Q: What does HSE06 hybrid DFT give for an O vacancy with added H near the interface of amorphous HfO2 on amorphous SiO2 (0.3 Å into the amorphous HfO2 from interface 1) (remark: one site in one model)?
A: The total spin magnetic moment (q = 0) is 1 μB, the distance from the H atom to its nearest bonded neighbor, Si, in the 0 charge state is 1.501 angstrom, the IAO-based partial atomic charge on H at total charge 0 is -0.21 e and the largest Hirshfeld-projected spin on any one atom, an Hf atom, charge state 0 is 0.32 μB.

Q: What does HSE06 hybrid DFT give for Sn on In's site with added H near the interface of amorphous HfO2 on amorphous In3GaZn2O8 (1.5 Å into the amorphous In3GaZn2O8 from interface 1) (remark: one site in one model)?
A: The total spin magnetic moment (q = +2) is 0.00 μB.

Q: What does HSE06 hybrid DFT give for substitutional defect Co_S in an unsupported 2H-WS2 sheet one monolayer thick (remark: the spin is unsure; such sites, shapes and spins missed their lab check)?
A: The net magnetic moment from spin at q = -1 is 2 μB.

Q: What does HSE06 hybrid DFT give for V_O with added S near the a-Al2O3/a-InGaZnO4 interface (d_int = 0.7 Å (in a-InGaZnO4, from interface #2)) (remark: one site in one model)?
A: The total spin magnetic moment (q = 0) is 0.00 μB, the distance from the S atom to its nearest bonded neighbor, Al, in the 0 charge state is 2.169 angstrom and the IAO-based partial atomic charge on S at total charge 0 is -0.40 e.

Task: estimate the HSE06 hybrid DFT result for a Ga vacancy with extra H near the interface of a-SiO2 deposited on a-InGaZnO4 (d_int = 2.6 Å (in a-InGaZnO4, from interface #1)) (remark: one site in one model).
Answer: total spin magnetic moment (q = +3) 1 μB, distance from the H atom to its nearest bonded neighbor, O, in the +3 charge state 0.973 angstrom, IAO-based partial atomic charge on H at total charge +3 0.38 e and largest Hirshfeld-projected spin on any one atom, an O atom, charge state +3 0.41 μB

Q: What does HSE06 hybrid DFT give for interstitial H near the interface of SiO2 on the polar faces of 4H-SiC (0.3 Å into the amorphous SiO2 from interface 2, the C face, (000-1), of 4H-SiC against SiO2, bonded to 1 C + 1 Si at charge +1, bonded to 1 Si at charge -1) (remark: one site in one model)?
A: The total spin magnetic moment (q = +1) is 0.00 μB, the distance from the H atom to its nearest bonded neighbor, C, in the +1 charge state is 1.118 angstrom and the IAO-based partial atomic charge on H at total charge +1 is 0.23 e.

Q: What does HSE06 hybrid DFT give for substitutional defect Hf_Te in an unsupported 2H-MoTe2 sheet one monolayer thick (remark: such sites, shapes and spins missed their lab check)?
A: The net magnetic moment from spin at q = +1 is 1 μB, the shortest Hf–Mo bond length, charge state +1 is 2.63 angstrom, the Bader (QTAIM) charge of the Hf atom, q = +1 is 1.25 e, the net magnetic moment from spin at q = 0 is 0.0 μB, the shortest Hf–Mo bond length, charge state 0 is 2.69 angstrom and the Bader (QTAIM) charge of the Hf atom, q = 0 is 1.24 e.

Q: What does HSE06 hybrid DFT give for substrate-free 1L black phosphorus (phosphorene) with one adsorbed H atom (remark: such sites, shapes and spins missed their lab check)?
A: The net magnetic moment from spin at q = +1 is 0.0 μB, the shortest H–P bond length, charge state +1 is 1.41 angstrom, the H height above the top atomic layer in charge state +1 is 0.93 angstrom, the Bader (QTAIM) charge of the H atom, q = +1 is -0.44 e, the net magnetic moment from spin at q = 0 is 1 μB and the shortest H–P bond length, charge state 0 is 1.43 angstrom.

Task: estimate the r²SCAN+rVV10 result for free-standing monolayer 1H-MoS2 with O in place of one S of the upper face (in a periodic sheet of 81 atoms).
Answer: total m_spin 0.00 μB, radius of the widest straight channel through the sheet (to the nuclei) 1.78 Å and largest displacement of an atom as the defect relaxes 0.17 Å

Q: What does HSE06 hybrid DFT give for V_O with added H near the a-HfO2/a-InGaZnO4 interface (d_int = 1.0 Å (in a-InGaZnO4, from interface #1)) (remark: one site in one model; the passivant doesn't stay bonded at the defect)?
A: The total spin magnetic moment (q = +3) is 0.00 μB, the distance from the H atom to its nearest bonded neighbor, O, in the +3 charge state is 0.973 angstrom and the IAO-based partial atomic charge on H at total charge +3 is 0.39 e.

Task: estimate the HSE06 hybrid DFT result for C on Sb's site in free-standing monolayer antimonene (buckled honeycomb) (remark: such sites, shapes and spins missed their lab check).
Answer: net magnetic moment from spin at q = +1 0.0 μB, shortest C–Sb bond length, charge state +1 2.15 angstrom, Bader (QTAIM) charge of the C atom, q = +1 -1.15 e, net magnetic moment from spin at q = 0 1 μB, shortest C–Sb bond length, charge state 0 2.17 angstrom and Bader (QTAIM) charge of the C atom, q = 0 -1.19 e

Task: estimate the HSE06 hybrid DFT result for an O vacancy near the interface of Al2O3 on 4H-SiC(0001) (3.4 Å into the amorphous Al2O3 from interface 1, the Si face, (0001), of 4H-SiC against Al2O3, at a site bonded to 3 Al) (remark: one site in one model).
Answer: total spin magnetic moment (q = +2) 0.00 μB and d_min(Al–Al) across the vacancy, q = +2 3.98 angstrom

Task: estimate the HSE06 hybrid DFT result for Cu substituting for N in free-standing single-layer h-BN (remark: such sites, shapes and spins missed their lab check).
Answer: net magnetic moment from spin at q = +2 0.0 μB, shortest Cu–B bond length, charge state +2 2.08 angstrom, Bader (QTAIM) charge of the Cu atom, q = +2 0.13 e, net magnetic moment from spin at q = +1 1 μB, shortest Cu–B bond length, charge state +1 2.00 angstrom and Bader (QTAIM) charge of the Cu atom, q = +1 -0.03 e

Task: estimate the HSE06 hybrid DFT result for interstitial H near the interface of Al2O3 on As-terminated In0.5Ga0.5As(001) (Al2O3/In0.5Ga0.5As(001) interface 2, lower As-terminated In0.5Ga0.5As face, 1.6 Å away on the In0.5Ga0.5As side, coordinated by 1 As (q = +1) or 1 As (q = -1)) (remark: one site in one model; its depth differs with its charge).
Answer: total spin magnetic moment (q = -1) 0.00 μB, distance from the H atom to its nearest bonded neighbor, As, in the -1 charge state 1.522 angstrom and IAO-based partial atomic charge on H at total charge -1 0.00 e

Q: What does HSE06 hybrid DFT give for V_O with added N near the a-HfO2/a-In2O3 interface (d_int = 5.4 Å (in a-HfO2, from interface #1)) (remark: one site in one model)?
A: The total spin magnetic moment (q = +2) is 1 μB, the distance from the N atom to its nearest bonded neighbor, O, in the +2 charge state is 1.314 angstrom, the IAO-based partial atomic charge on N at total charge +2 is -0.31 e and the largest Hirshfeld-projected spin on any one atom, an N atom, charge state +2 is 0.54 μB.

Task: estimate the HSE06 hybrid DFT result for Pd at the S site of monolayer PdS2 in the pentagonal phase (free-standing) (remark: such sites, shapes and spins missed their lab check).
Answer: net magnetic moment from spin at q = 0 0.0 μB and net magnetic moment from spin at q = -1 1 μB

Q: What does HSE06 hybrid DFT give for a Si dangling bond back-bonded to two Si atoms and one O atom near the interface of a Si(001)/SiO2/La-doped HfO2 stack (d = 0.5 Å into Si, interface 1: upper Si(001)/SiO2) (remark: one site in one model)?
A: The total spin magnetic moment (q = +1) is 0.00 μB, the distance from the Si atom to its nearest bonded neighbor, O, in the +1 charge state is 1.607 angstrom and the IAO-based partial atomic charge on Si at total charge +1 is 0.86 e.

Task: estimate the HSE06 hybrid DFT result for a Ge dangling bond (backed by two Ge and one Si) near the interface of SiO2 on relaxed Si0.25Ge0.75(001) (0.5 Å into the Si0.25Ge0.75 from interface 2) (remark: one site in one model).
Answer: total spin magnetic moment (q = -1) 0.00 μB, distance from the Ge atom to its nearest bonded neighbor, Si, in the -1 charge state 2.399 angstrom and IAO-based partial atomic charge on Ge at total charge -1 -0.26 e

Q: What does HSE06 hybrid DFT give for a Si dangling bond (three O back bonds) near the SiO2/Si(001) interface (model 4) (d_int = 3.8 Å (in a-SiO2, from interface #1)) (remark: one site in one model)?
A: The total spin magnetic moment (q = -1) is 0.00 μB, the distance from the Si atom to its nearest bonded neighbor, O, in the -1 charge state is 1.733 angstrom and the IAO-based partial atomic charge on Si at total charge -1 is 0.87 e.

Q: What does HSE06 hybrid DFT give for a Ga dangling bond (backed by three N) with Si in place of the Ga near the interface of Si3N4 on the polar faces of GaN (in the GaN, 0.6 Å away from interface 1 with Si3N4, gallium face (0001)) (remark: one site in one model; the defect moves or rebonds away from this site; its depth differs with its charge)?
A: The total spin magnetic moment (q = +2) is 0.00 μB, the distance from the Si atom to its nearest bonded neighbor, N, in the +2 charge state is 1.744 angstrom and the IAO-based partial atomic charge on Si at total charge +2 is 1.47 e.

Q: What does HSE06 hybrid DFT give for an adatom of O on the S face on free-standing monolayer MoSSe (Janus 2H) (remark: such sites, shapes and spins missed their lab check)?
A: The net magnetic moment from spin at q = 0 is 0.0 μB, the shortest O–S bond length, charge state 0 is 1.46 angstrom, the O height above the top atomic layer in charge state 0 is 1.38 angstrom and the Bader (QTAIM) charge of the O atom, q = 0 is -1.25 e.

Task: estimate the HSE06 hybrid DFT result for a V_O complex with 2 N replacing 2 neighboring O, near the a-Al2O3/a-InGaZn4O7 interface (d_int = 0.2 Å (in a-Al2O3, from interface #1)) (remark: one site in one model).
Answer: total spin magnetic moment (q = +1) 1 μB and largest Hirshfeld-projected spin on any one atom, an N atom, charge state +1 0.74 μB

Task: estimate the HSE06 hybrid DFT result for the N_O-H complex near the amorphous Al2O3/bixbyite In2O3(001) interface (0.1 Å inside the bixbyite In2O3 layer, measured from interface 1) (remark: one site in one model; the passivant doesn't stay bonded at the defect).
Answer: total spin magnetic moment (q = +3) 1 μB and largest Hirshfeld-projected spin on any one atom, an O atom, charge state +3 0.51 μB

Q: What does HSE06 hybrid DFT give for Cl on Se's site in free-standing monolayer GaSe (remark: such sites, shapes and spins missed their lab check)?
A: The net magnetic moment from spin at q = -1 is 0.0 μB, the shortest Cl–Ga bond length, charge state -1 is 2.25 angstrom and the Bader (QTAIM) charge of the Cl atom, q = -1 is -0.66 e.

Task: estimate the HSE06 hybrid DFT result for Br on Se's site in free-standing monolayer 1T-PtSe2 (remark: the spin is unsure; such sites, shapes and spins missed their lab check).
Answer: net magnetic moment from spin at q = -1 2 μB

Q: What does HSE06 hybrid DFT give for Mo on Zr's site in free-standing monolayer 1T-ZrSe2 (remark: such sites, shapes and spins missed their lab check)?
A: The net magnetic moment from spin at q = +2 is 0.0 μB, the shortest Mo–Se bond length, charge state +2 is 2.33 angstrom, the Bader (QTAIM) charge of the Mo atom, q = +2 is 1.39 e, the net magnetic moment from spin at q = +1 is 1 μB, the shortest Mo–Se bond length, charge state +1 is 2.33 angstrom and the Bader (QTAIM) charge of the Mo atom, q = +1 is 1.37 e.

Q: What does HSE06 hybrid DFT give for a Ge dangling bond (backed by two Ge and one O) with P in place of the Ge near the interface of Al2O3 on Ge(001) (0.2 Å inside the Ge from interface 2, where its bottom (001) surface meets Al2O3) (remark: one site in one model)?
A: The total spin magnetic moment (q = 0) is 0.00 μB, the distance from the P atom to its nearest bonded neighbor, O, in the 0 charge state is 1.603 angstrom and the IAO-based partial atomic charge on P at total charge 0 is 0.62 e.

Task: estimate the HSE06 hybrid DFT result for a vacancy of Se beside a vacancy of Se in the same plane in free-standing monolayer GeSe (puckered) (remark: the same atoms are lower as another defect; such sites, shapes and spins missed their lab check).
Answer: net magnetic moment from spin at q = +2 0.0 μB, net magnetic moment from spin at q = +1 1 μB, net magnetic moment from spin at q = 0 0.0 μB, net magnetic moment from spin at q = -1 1 μB and net magnetic moment from spin at q = -2 0.0 μB

Task: estimate the HSE06 hybrid DFT result for interstitial H near the interface of Al2O3 on GaN(0001) (0.6 Å into the amorphous Al2O3 from interface 1, the Ga face, (0001), of GaN against Al2O3, bonded to 1 O at charge +1, bonded to 1 Al at charge -1) (remark: one site in one model; its depth differs with its charge).
Answer: total spin magnetic moment (q = -1) 0.00 μB, distance from the H atom to its nearest bonded neighbor, Al, in the -1 charge state 1.615 angstrom and IAO-based partial atomic charge on H at total charge -1 -0.25 e

Task: estimate the HSE06 hybrid DFT result for substitutional defect La_W in an unsupported 2H-WSe2 sheet one monolayer thick (remark: the spin is unsure; such sites, shapes and spins missed their lab check).
Answer: net magnetic moment from spin at q = +1 2 μB, net magnetic moment from spin at q = 0 3 μB and net magnetic moment from spin at q = -1 2 μB

Q: What does HSE06 hybrid DFT give for F substitutional at the S site of freestanding single-layer 1T-SnS2 (remark: such sites, shapes and spins missed their lab check)?
A: The net magnetic moment from spin at q = +1 is 0.0 μB, the shortest F–Sn bond length, charge state +1 is 2.35 angstrom, the Bader (QTAIM) charge of the F atom, q = +1 is -0.82 e, the net magnetic moment from spin at q = 0 is 1 μB, the shortest F–Sn bond length, charge state 0 is 2.23 angstrom and the Bader (QTAIM) charge of the F atom, q = 0 is -0.81 e.

Q: What does HSE06 hybrid DFT give for Cl on Se's site in free-standing monolayer 2H-MoSe2 (remark: such sites, shapes and spins missed their lab check)?
A: The net magnetic moment from spin at q = +1 is 0.0 μB, the shortest Cl–Mo bond length, charge state +1 is 2.45 angstrom, the Bader (QTAIM) charge of the Cl atom, q = +1 is -0.55 e, the net magnetic moment from spin at q = 0 is 1 μB, the shortest Cl–Mo bond length, charge state 0 is 2.46 angstrom and the Bader (QTAIM) charge of the Cl atom, q = 0 is -0.58 e.